Calculated properties

Within PBEsol, perovskite-type BaTiO3 containing 2 K on Ba sites and 2 Nb on Ti sites per 8 formula units (one quasi-random cell, stress-free, space group Cm) (remark: not checked against measurements) is found to have a theoretical E_gap of 2.0 eV.
N in an interstitial position in titanium diboride (TiB2) (space group P6/mmm, #191) (most stable site, N next to 2 B, host B displaced off the lattice sites) was studied in r2SCAN (remark: rough, from a coarse k-mesh), where its relaxation volume equals 11.8 Å³.
Within BEEF-vdW on rescaled rev-vdW-DF2 geometries, inward diffusion of Cl at the Cu(100) surface (1.7 Cl atoms/nm², from its most stable site on the surface to that 2.15 to 4.3 Å deep) (remark: not checked against measurements; a lower route may have been missed; the saddle leads to a state with a displaced host atom) is found to have a zero-point-exclusive overall barrier height of 5.40 eV.
Within transition-state theory on HSE06-D3(BJ)//r2SCAN+rVV10, the reaction Co(CO)3(NO) → Co(CO)2(NO)* + CO (neutral ligand's displacement) on α-cristobalite SiO2(101) with 4.9 single silanols per nm² (1.63 nm² cell) (remark: not checked against measurements; its electronic state is in doubt) is found to have a log10 of the surface reaction rate constant in s⁻¹, starting from the adsorbed state, at 300 °C of 3.3 and a log10 of the surface reaction rate constant in s⁻¹, starting from the adsorbed state, at 400 °C of 4.9.
Within r2SCAN on HSE06 geometries, substitutional Ag in germanium-I (at the measured lattice, charge -2, spin 1/2, about Cs symmetry, nucleus: Ge with 3 Ge at 2.41 to 2.45 Å and 1 Ag at 2.43 Å, 3.95 Å from the atom with the most spin, mean of 2 alike) (remark: probably depends on the cell's size; sensitive to the k-mesh) is found to have a ∫(ρ↑ − ρ↓) dV over the atom's Voronoi cell of 0.052 electrons.
W in an interstitial position in boron nitride (BN) (space group F-43m, #216) (neutral, 1e20 defects/cm³) was studied in HSE06 (partly with r2SCAN force constants) + T-matrix and Boltzmann transport (remark: the same calculation in r2SCAN missed its lab check; from a small supercell, whose images affect the defect strongly), where its ⟨τph-def⁻¹⟩ at 3 THz (IFC perturbation only) equals 2.8 ns⁻¹, its ⟨τph-def⁻¹⟩ at 4 THz (IFC perturbation only) equals 11 ns⁻¹, its ⟨τph-def⁻¹⟩ at 6 THz (IFC perturbation only) equals 100 ns⁻¹, its ⟨τph-def⁻¹⟩ at 8 THz (IFC perturbation only) equals 310 ns⁻¹, its ⟨τph-def⁻¹⟩ at 12 THz (IFC perturbation only) equals 370 ns⁻¹ and its ⟨τph-def⁻¹⟩ at 16 THz (IFC perturbation only) equals 290 ns⁻¹.
Within HSE06 on r2SCAN geometries, an O atom (bonded to 2 In and 1 Zn; to 2 In and 2 Zn without the defect; 1.82 Å from the defect) at interstitial H (charge +1; as a hydroxyl; nearest metals Zn at 2.3 Å, In at 2.5 Å, In at 2.6 Å, In at 2.8 Å and In at 2.9 Å) in amorphous InZnO_x (In/Zn = 1/2) (remark: such values missed their lab check; a learned potential made the glass) is found to have a ¹⁷O quadrupole coupling constant (C_Q) of 4.38 MHz.
an antiparallel two-layer stack whose upper MgCl2 layer glides over the lower ZrS2 layer from AbC AcB to AbC BaC stacking order (sites lettered from the bottom, anions in capitals, strained to a common lattice) was studied in rev-vdW-DF2 (remark: not checked against measurements), where its lattice const. equals 3.650 angstrom, its change in the electrostatic potential step (top vacuum minus bottom vacuum) equals -15.9 mV, its switchable out-of-plane polarization P_2D (half the absolute change in dipole per area) equals 0.070 pC/m and its max. interlayer shear stress τ_max leaving AbC AcB stacking order equals 281 MPa.